Calculated properties

compound	space group	method	result
Hf4SnPN2	P-6m2, No. 187	DFT-r2SCAN	unscreened intraband plasma energy 4.60 eV; smallest eigenvalue of the unscreened plasma frequency tensor 2.84 eV; lowest plasmon frequency 17.10 eV; solar absorptance α_s (opaque) 41 %; visible light transmittance of a 10 nm film 20 %; bandwidth of hyperbolic dispersion 0.00 eV
BaPtGa	P213	DFT-r2SCAN	unscreened intraband plasma energy 3.17 eV; lowest plasmon frequency 10.06 eV; solar absorptance α_s (opaque) 54 %; visible light transmittance of a 10 nm film 29 %; average interband ε₂ between 800 and 2500 nm 16
Mo2Ga4Al3	C2/m, No. 12	DFT-r2SCAN	unscreened intraband plasma energy 3.23 eV; smallest eigenvalue of the unscreened plasma frequency tensor 2.70 eV; lowest plasmon frequency 17.47 eV; solar absorptance α_s (opaque) 51 %; visible light transmittance of a 10 nm film 20 %; bandwidth of hyperbolic dispersion 0.00 eV
Ta2Cr3Cu	P63/mmc, No. 194	DFT-r2SCAN	unscreened intraband plasma energy 3.54 eV; lowest plasmon frequency 20.03 eV; solar absorptance α_s (opaque) 37 %; visible light transmittance of a 10 nm film 14 %; average interband ε₂ between 800 and 2500 nm 49
Sr2Ir3PtSb4	P-4m2, No. 115	DFT-r2SCAN	unscreened intraband plasma energy 4.10 eV; smallest eigenvalue of the unscreened plasma frequency tensor 2.32 eV; lowest plasmon frequency 15.26 eV; localized surface plasmon resonance quality factor −ε_1/ε_2 at 633 nm 0.40; solar absorptance α_s (opaque) 43 %; visible light transmittance of a 10 nm film 43 %
MoAlSi	P3212	DFT-r2SCAN	unscreened intraband plasma energy 2.95 eV; smallest eigenvalue of the unscreened plasma frequency tensor 2.40 eV; lowest plasmon frequency 20.52 eV; solar absorptance α_s (opaque) 55 %; visible light transmittance of a 10 nm film 29 %; bandwidth of hyperbolic dispersion 0.01 eV
Sc2TaCo3	Cmmm, No. 65	DFT-r2SCAN	unscreened intraband plasma energy 3.66 eV; smallest eigenvalue of the unscreened plasma frequency tensor 2.81 eV; lowest plasmon frequency 15.72 eV; solar absorptance α_s (opaque) 50 %; visible light transmittance of a 10 nm film 22 %; bandwidth of hyperbolic dispersion 0.00 eV
Li3La2AlSn4	P-4m2, No. 115	DFT-r2SCAN	unscreened intraband plasma energy 2.43 eV; smallest eigenvalue of the unscreened plasma frequency tensor 1.03 eV; lowest plasmon frequency 12.84 eV; solar absorptance α_s (opaque) 48 %; visible light transmittance of a 10 nm film 21 %; bandwidth of hyperbolic dispersion 0.25 eV
Nb12IrSn3	Pmmm, No. 47	DFT-r2SCAN	unscreened intraband plasma energy 2.36 eV; smallest eigenvalue of the unscreened plasma frequency tensor 2.07 eV; lowest plasmon frequency 19.67 eV; localized surface plasmon resonance quality factor −ε_1/ε_2 at 633 nm 0.22; solar absorptance α_s (opaque) 36 %; visible light transmittance of a 10 nm film 16 %
La2Pt2Cu	C2/m, No. 12	DFT-r2SCAN	unscreened intraband plasma energy 2.98 eV; smallest eigenvalue of the unscreened plasma frequency tensor 2.57 eV; lowest plasmon frequency 11.12 eV; localized surface plasmon resonance quality factor −ε_1/ε_2 at 633 nm 0.01; solar absorptance α_s (opaque) 45 %; visible light transmittance of a 10 nm film 31 %
CaPd2Si2	I4/mmm, No. 139	DFT-r2SCAN	unscreened intraband plasma energy 5.31 eV; smallest eigenvalue of the unscreened plasma frequency tensor 5.19 eV; lowest plasmon frequency 14.47 eV; localized surface plasmon resonance quality factor −ε_1/ε_2 at 633 nm 0.92; solar absorptance α_s (opaque) 35 %; visible light transmittance of a 10 nm film 44 %
Nb14MoZn	P4/mmm, No. 123	DFT-r2SCAN	unscreened intraband plasma energy 5.41 eV; smallest eigenvalue of the unscreened plasma frequency tensor 5.32 eV; lowest plasmon frequency 11.83 eV; localized surface plasmon resonance quality factor −ε_1/ε_2 at 633 nm 0.52; solar absorptance α_s (opaque) 30 %; visible light transmittance of a 10 nm film 19 %
K3Ag2Cl7	I4/mmm, No. 139	r2SCAN+rVV10	unscreened intraband plasma energy 2.55 eV; smallest eigenvalue of the unscreened plasma frequency tensor 0.24 eV; lowest plasmon frequency 1.88 eV; width of the transparent region above the plasmon frequency 3.93 eV; localized surface plasmon resonance quality factor −ε_1/ε_2 at 633 nm 0.38; solar absorptance α_s (opaque) 57 %
Cu15Zn4In	P4/mmm, No. 123	DFT-r2SCAN	unscreened intraband plasma energy 8.03 eV; smallest eigenvalue of the unscreened plasma frequency tensor 7.63 eV; lowest plasmon frequency 10.46 eV; localized surface plasmon resonance quality factor −ε_1/ε_2 at 633 nm 3.9; solar absorptance α_s (opaque) 18 %; visible light transmittance of a 10 nm film 50 %
Y6Ga2S3	C2/m, No. 12	DFT-r2SCAN	unscreened intraband plasma energy 2.17 eV; smallest eigenvalue of the unscreened plasma frequency tensor 2.04 eV; lowest plasmon frequency 13.46 eV; localized surface plasmon resonance quality factor −ε_1/ε_2 at 633 nm 0.01; solar absorptance α_s (opaque) 53 %; visible light transmittance of a 10 nm film 42 %
LaMg16Al12	I-43m, No. 217	DFT-r2SCAN	unscreened intraband plasma energy 3.95 eV; lowest plasmon frequency 13.02 eV; localized surface plasmon resonance quality factor −ε_1/ε_2 at 633 nm 1.1; solar absorptance α_s (opaque) 21 %; visible light transmittance of a 10 nm film 13 %; average interband ε₂ between 800 and 2500 nm 74
ScZrIn	P63/mmc	DFT-r2SCAN	unscreened intraband plasma energy 1.54 eV; lowest plasmon frequency 14.02 eV; solar absorptance α_s (opaque) 48 %; visible light transmittance of a 10 nm film 29 %; average interband ε₂ between 800 and 2500 nm 34
Rb3Be2F8	R-3m	DFT-r2SCAN	unscreened intraband plasma energy 0.47 eV; smallest eigenvalue of the unscreened plasma frequency tensor 0.36 eV; lowest plasmon frequency 0.73 eV; width of the transparent region above the plasmon frequency 0.00 eV; solar absorptance α_s (opaque) 96 %; visible light transmittance of a 10 nm film 94 %
MnFe6Ge	P-6m2	DFT-r2SCAN	unscreened intraband plasma energy 3.36 eV; smallest eigenvalue of the unscreened plasma frequency tensor 2.83 eV; lowest plasmon frequency 16.02 eV; solar absorptance α_s (opaque) 40 %; visible light transmittance of a 10 nm film 15 %; bandwidth of hyperbolic dispersion 0.00 eV
YCoP	I41md, No. 109	DFT-r2SCAN	unscreened intraband plasma energy 3.16 eV; smallest eigenvalue of the unscreened plasma frequency tensor 3.03 eV; lowest plasmon frequency 17.03 eV; localized surface plasmon resonance quality factor −ε_1/ε_2 at 633 nm 0.45; solar absorptance α_s (opaque) 46 %; visible light transmittance of a 10 nm film 39 %
Mg5CuIn4	P4/mmm, No. 123	DFT-r2SCAN	unscreened intraband plasma energy 8.35 eV; smallest eigenvalue of the unscreened plasma frequency tensor 7.40 eV; lowest plasmon frequency 11.67 eV; localized surface plasmon resonance quality factor −ε_1/ε_2 at 633 nm 1.8; solar absorptance α_s (opaque) 15 %; visible light transmittance of a 10 nm film 20 %
MnNi4	Immm, No. 71	DFT-r2SCAN	unscreened intraband plasma energy 6.17 eV; smallest eigenvalue of the unscreened plasma frequency tensor 5.60 eV; localized surface plasmon resonance quality factor −ε_1/ε_2 at 633 nm 0.38; solar absorptance α_s (opaque) 34 %; visible light transmittance of a 10 nm film 20 %; bandwidth of hyperbolic dispersion 0.00 eV
MgPd2Ga2	C2/c, No. 15	DFT-r2SCAN	unscreened intraband plasma energy 4.72 eV; smallest eigenvalue of the unscreened plasma frequency tensor 4.22 eV; lowest plasmon frequency 14.14 eV; localized surface plasmon resonance quality factor −ε_1/ε_2 at 633 nm 0.59; solar absorptance α_s (opaque) 35 %; visible light transmittance of a 10 nm film 32 %
V6AuGe	Pm-3, No. 200	DFT-r2SCAN	unscreened intraband plasma energy 1.82 eV; lowest plasmon frequency 17.85 eV; solar absorptance α_s (opaque) 39 %; visible light transmittance of a 10 nm film 15 %; average interband ε₂ between 800 and 2500 nm 48